First-principles data

DFT-r2SCAN gives an O dangling bond with one Ge backbond close to the interface of GeO2 on Ge(110) (z = 1.6 Å into amorphous GeO2, with z = 0 at interface 1) (remark: one site in one model; shallow levels aren't counted; the defect moves or rebonds away from this site; its rebonding leaves an atom further out short of a bond) a stable defect charge state q from VBM to CBM of Ge of 0.00 e.